Computed values

crystal; symmetry; method; result
Ag1 Ti3; Pm-3n; r2SCAN; "unscreened plasma energy of the conduction electrons 2.18 eV; minimum principal-axis bare plasma energy ħω_p,min 2.11 eV; lowest-energy plasmon 13.90 eV; −ε_1/ε_2 at 633 nm 0.66; α_s (opaque sample) 36 %; daylight transmission at 10 nm thickness 26 %"
SnGe; P63mc; r2SCAN; "α_s (opaque sample) 55 %; daylight transmission at 10 nm thickness 23 %; energy width ΔE of the hyperbolic window 0.00 eV; mean imaginary dielectric constant ε₂ due to interband transitions at wavelengths of 800 to 2500 nm 3.8"